An In atom (with a share of the trapped electrons; neighbours O at 2.13, 2.27, 2.28, 2.34 and 2.43 Å; nearest metal In at 2.88 Å; 1.66 Å from the defect) at an O vacancy (charge 0; the missing O was bonded to 3 In; nearest metals In at 1.3 Å, In at 1.7 Å, In at 3.4 Å, Zn at 3.5 Å and In at 3.5 Å) in amorphous In-Zn-O with In:Zn = 2:1 was studied in HSE06 on r²SCAN geometries (remark: such values missed their lab check, which had only other elements; a learned potential made the glass; the structure isn't a minimum in HSE06; it may ionize in a larger cell; includes a lasting rearrangement of the glass), where its C_Q (e²qQ/h) of ¹¹⁵In equals -110 MHz and its electric field gradient asymmetry parameter equals 0.60.
Within r²SCAN with semicore states, an In atom (bonded to 6 O at 2.09 to 2.37 Å) in a-InGaZnO (In:Ga:Zn = 3:2:1) (pristine, quenched model 8) (remark: such values missed their lab check, which had only other elements; a learned potential made the glass) is found to have a C_Q (e²qQ/h) of ¹¹⁵In of -147 MHz.
Within LAK on r²SCAN geometries, an In atom (bonded to 6 O at 2.11 to 2.25 Å) in amorphous In-Ga-O with In:Ga = 2:1 (pristine, quenched model 6) (remark: such values missed their lab check, which had only other elements; a learned potential made the glass) is found to have a C_Q (e²qQ/h) of ¹¹⁵In of 41 MHz.
An In atom (bonded to 6 O; 3.71 Å from the defect) at an O vacancy with one H 2.8 Å away (charge -1; as H on metal; the missing O was bonded to 2 In and 1 Zn; the metals nearest to the vacant site are In at 1.8 Å, Zn at 1.9 Å, In at 2.5 Å, Zn at 2.7 Å and In at 3.6 Å) in amorphous In-Zn oxide (In:Zn = 5:1) was studied in LAK on r²SCAN geometries (remark: such values missed their lab check, which had only other elements; a learned potential made the glass; it may ionize in a larger cell; metals trap two of the electrons, and in HSE06 such forms are almost never as stable as charge +1), where its C_Q (e²qQ/h) of ¹¹⁵In equals -225 MHz.
An In atom (bonded to 5 O; 3.66 Å from the defect) at an O vacancy (charge 0; the missing O was bonded to 3 In; nearest metals In at 2.1 Å, In at 2.2 Å, In at 2.8 Å, In at 3.6 Å and In at 3.6 Å) in a-InGaZnO (In:Ga:Zn = 10:1:1) was studied in r²SCAN (remark: such values missed their lab check, which had only other elements; a learned potential made the glass; it may ionize in a larger cell; includes a lasting rearrangement of the glass), where its C_Q (e²qQ/h) of ¹¹⁵In equals -137 MHz and its electric field gradient asymmetry parameter equals 0.24.
Within LAK on r²SCAN geometries, an In atom (bonded to 6 O; 3.66 Å from the defect) at an O vacancy holding one H (charge -1; as H on metal; the missing O was bonded to 4 In; nearest metals In at 1.6 Å, In at 2.0 Å, In at 2.3 Å, In at 2.7 Å and In at 3.8 Å) in a-InGaZnO (In:Ga:Zn = 4:1:1) (remark: such values missed their lab check, which had only other elements; a learned potential made the glass; it may ionize in a larger cell; metals trap two of the electrons, and in HSE06 such forms are almost never as stable as charge +1) is found to have a C_Q (e²qQ/h) of ¹¹⁵In of 146 MHz.
Within LAK on r²SCAN geometries, an In atom (with a share of the trapped electrons; neighbours O at 2.10, 2.10 and 2.19 Å; nearest metal In at 3.02 Å; 1.81 Å from the defect) at an O vacancy (charge 0; the missing O was bonded to 2 In and 2 Zn; nearest metals In at 1.8 Å, In at 1.9 Å, Zn at 2.0 Å, Zn at 2.6 Å and Ga at 3.7 Å) in a-InGaZnO (In:Ga:Zn = 5:1:6) (remark: such values missed their lab check, which had only other elements; a learned potential made the glass) is found to have a C_Q (e²qQ/h) of ¹¹⁵In of -297 MHz and an electric field gradient asymmetry parameter of 0.41.
An In atom (neighbours O at 2.11, 2.14, 2.18 and 2.27 Å; H at 1.76 Å; nearest metal Zn at 2.91 Å; 1.76 Å from the defect) at an O vacancy holding two H (charge 0; as two H on metals; the missing O was bonded to 2 In and 2 Zn; nearest metals In at 2.0 Å, Zn at 2.0 Å, Zn at 2.2 Å, In at 2.7 Å and Ga at 3.3 Å) in amorphous InGaZnO4 (cooled at 3 K/ps) was studied in r²SCAN (remark: such values missed their lab check, which had only other elements; a learned potential made the glass; the sign means little, as η is near 1), where its C_Q (e²qQ/h) of ¹¹⁵In equals 389 MHz and its electric field gradient asymmetry parameter equals 0.93.
Within LAK on r²SCAN geometries, an In atom (bonded to 6 O at 2.14 to 2.32 Å) in amorphous In-Ga-O with In:Ga = 1:1 (pristine, quenched model 8) (remark: such values missed their lab check, which had only other elements; a learned potential made the glass) is found to have a C_Q (e²qQ/h) of ¹¹⁵In of 118 MHz.
Within LAK on r²SCAN geometries, an In atom (bonded to 6 O; 2.56 Å from the defect) at interstitial H (charge +1; as a hydroxyl; nearest metals In at 2.4 Å, Zn at 2.6 Å, In at 2.6 Å, In at 2.9 Å and Ga at 3.0 Å) in amorphous In-Ga-Zn oxide (In:Ga:Zn = 3:1:1) (remark: such values missed their lab check, which had only other elements; a learned potential made the glass) is found to have a C_Q (e²qQ/h) of ¹¹⁵In of 270 MHz.
Within r²SCAN with semicore states, an In atom (bonded to 5 O at 2.08 to 2.21 Å) in amorphous In2O3 (defect-free, quenched sample 6) (remark: such values missed their lab check, which had only other elements; a learned potential made the glass; the sign means little, as η is near 1) is found to have a C_Q (e²qQ/h) of ¹¹⁵In of 130 MHz.
An In atom (bonded to 6 O at 2.05 to 2.48 Å) in amorphous In-Zn-O with In:Zn = 1:2 (pristine, quenched model 7) was studied in LAK on r²SCAN geometries (remark: such values missed their lab check, which had only other elements; a learned potential made the glass), where its C_Q (e²qQ/h) of ¹¹⁵In equals -275 MHz.
An In atom (bonded to 6 O; 2.57 Å from the defect) at interstitial H (charge -1; as a hydroxyl; nearest metals In at 2.6 Å, In at 2.6 Å, Zn at 2.8 Å, In at 2.9 Å and Zn at 3.1 Å) in a-InGaZnO (In:Ga:Zn = 2:1:2) was studied in LAK on r²SCAN geometries (remark: such values missed their lab check, which had only other elements; a learned potential made the glass; it may ionize in a larger cell; metals trap two of the electrons, and in HSE06 such forms are almost never as stable as charge +1), where its C_Q (e²qQ/h) of ¹¹⁵In equals -194 MHz.
An In atom (bonded to 6 O; 3.20 Å from the defect) at interstitial H (charge +1; as a hydroxyl; nearest metals In at 2.5 Å, In at 2.5 Å, Ga at 2.5 Å, Ga at 2.5 Å and In at 2.9 Å) in a-InGaZnO (In:Ga:Zn = 2:1:1) was studied in LAK on r²SCAN geometries (remark: such values missed their lab check, which had only other elements; a learned potential made the glass; the sign means little, as η is near 1), where its C_Q (e²qQ/h) of ¹¹⁵In equals 195 MHz.
Within LAK on r²SCAN geometries, an In atom (bonded to 5 O; 2.60 Å from the defect) at an O vacancy holding one H (charge +1; as H on metal; the missing O was bonded to 3 In; nearest metals In at 1.9 Å, In at 2.3 Å, In at 2.6 Å, Zn at 3.3 Å and Zn at 3.3 Å) in amorphous In-Zn-O with In:Zn = 1:1 (remark: such values missed their lab check, which had only other elements; a learned potential made the glass; includes a lasting rearrangement of the glass) is found to have a C_Q (e²qQ/h) of ¹¹⁵In of 346 MHz.
An In atom (bonded to 5 O; 3.45 Å from the defect) at interstitial H (charge -1; as H on metal; nearest metals In at 1.8 Å, Ga at 2.3 Å, Ga at 2.5 Å, In at 3.0 Å and In at 3.1 Å) in amorphous In-Ga oxide (In:Ga = 1:2) was studied in LAK on r²SCAN geometries (remark: such values missed their lab check, which had only other elements; a learned potential made the glass; usually not the lowest form at this charge), where its C_Q (e²qQ/h) of ¹¹⁵In equals 326 MHz.
An In atom (bonded to 6 O at 2.16 to 2.29 Å) in a-InGaZnO (In:Ga:Zn = 2:3:1) (pristine, quenched model 5) was studied in LAK on r²SCAN geometries (remark: such values missed their lab check, which had only other elements; a learned potential made the glass), where its C_Q (e²qQ/h) of ¹¹⁵In equals 115 MHz.